{"formula": "H-terminated Si0.5Ge0.5(100)-(2×1) with one H per dimer atom", "case": "reaction Si-H* + ZrCp(NMe2)3 → Si-Zr(C5H5)(NMe2)2* + HNMe2 (ligand exchange on a hydrogen-ended surface), surface cell area 1.22 nm²", "xc": "r²SCAN+rVV10", "remark": "one random arrangement of the alloy", "TS distance between the H and N atoms that become bonded [Å]": 1.36, "TS distance between the Zr and Si atoms that become bonded [Å]": 4.52, "transition-state interatomic distance of the Si–H bond broken in the reaction [Å]": 1.80, "transition-state interatomic distance of the Zr–N bond broken in the reaction [Å]": 2.20, "lower bound on ν_imag at the transition state [cm⁻¹]": 977}
{"formula": "F-43m AlAs containing 3.4×10²⁰ cm⁻³ of Zn_Al defects (1.56% of Al sites)", "case": "periodic dopants in the neutral charge state, lattice vectors of the r2SCAN-relaxed undoped host, spin-orbit effects omitted", "xc": "LAK on r²SCAN geometries", "remark": "not checked against measurements", "dopant-induced VB edge shift (host-core reference) [eV]": 0.088, "unfolded spectral weight of the valence band maximum [%]": 85, "zinc character of the valence band edge [%]": 3.5, "doping-induced conduction band edge shift (aligned at the host cores) [eV]": 0.031, "unfolded weight at the conduction band edge E_c [%]": 99, "atom-projected weight of Zn at the conduction band edge E_C [%]": 0.5}